First-principles data

short-circuited Ag(001)/PbTiO₃(001)/Ag(001) capacitor with a tetragonal P4mm film, 16 cation planes thick, ending in TiO2 below and PbO above, fcc Ag strained to fit the film, abrupt single-domain model | r2SCAN+rVV10 (remark: not checked against measurements) | lower principal value of the electrode's lattice-mismatch strain when fitted to the film (positive if stretched): -5.0 % | higher principal misfit strain in the electrode fitted to the film (+ tensile, − compressive): -5.0 %
(001)-oriented polar orthorhombic Hf₀.₅Zr₀.₅O₂ (space group Pca2_1) between short-circuited (0001)-oriented titanium electrodes, 8 cation planes thick, ordered alloy, hcp Ti strained to fit the film, abrupt single-domain model, polarization counted from cubic fluorite | r2SCAN+rVV10 (remark: not checked against measurements) | lower principal value of the electrode's lattice-mismatch strain when fitted to the film (positive if stretched): 3.2 % | higher principal misfit strain in the electrode fitted to the film (+ tensile, − compressive): 3.5 %
zero-bias junction of w-Ga₀.₆₇Sc₀.₃₃N(0001) with N-terminated ZrN(111) on both sides, 8 cation planes thick, ordered alloy with zigzag chains of the rarer cation, rock-salt ZrN strained to fit the film, abrupt single-domain model | r2SCAN+rVV10 (remark: not checked against measurements) | lower principal value of the electrode's lattice-mismatch strain when fitted to the film (positive if stretched): 2.1 % | higher principal misfit strain in the electrode fitted to the film (+ tensile, − compressive): 2.1 %
a shorted capacitor of polar (Pca21) Hf0.5Zr0.5O2 (001) between Ni(111) electrodes, 8 cation planes thick, ordered alloy, fcc Ni strained to fit the film, abrupt single-domain model, polarization counted from cubic fluorite | r2SCAN+rVV10 (remark: not checked against measurements) | lower principal value of the electrode's lattice-mismatch strain when fitted to the film (positive if stretched): -2.1 % | higher principal misfit strain in the electrode fitted to the film (+ tensile, − compressive): 3.6 %
ferroelectric o-phase (Pca21) HfO₂ (001) layer between two grounded N-terminated HfN (111) contacts, 8 cation planes thick, rock-salt HfN strained to fit the film, abrupt single-domain model, polarization counted from cubic fluorite | r2SCAN+rVV10 (remark: not checked against measurements) | lower principal value of the electrode's lattice-mismatch strain when fitted to the film (positive if stretched): -5.8 % | higher principal misfit strain in the electrode fitted to the film (+ tensile, − compressive): -5.5 %